First-principles data

Crystal; Symmetry; Case; Method; Energy of substitution [eV]
Cu3Al; No. 223; cadmium-for-aluminum substitution, 1 in 8; DFT (PBEsol); 1.27
TaSi2; No. 151; tungsten-for-silicon substitution, 1 in 18; SevenNet-l3i5 (machine-learned potential); 1.55